DFT results

crystal	symmetry	system	method	result	lab value
SrH4O3	Pmc21	-	PBE+D3(BJ)	theoretical smallest valence-to-conduction band gap at the same k-point 4.485 eV	-
C54-titanium disilicide	-	(001) facet, 10.6 Å film	DFT-LDA	electron work function 3.92 eV	TiSi2 (Fddd): work function = 4 eV (approximate mid-value of reported values)